{"compound": "hexagonal HoNi3Ga2", "space_group": "#189", "method": "PBE", "volume [Å³ per atom]": 15.0}